DFT results

wurtzite GaN doped with 33.3% Sc on the cation sites, with the dopants aligned in continuous columns along the c axis, relaxed lattice, Ga$_{32}$Sc$_{16}$N$_{48}$ simulation cell; r2SCAN; cell parameter a: 3.304 Å; c-axis lattice constant: 5.208 Å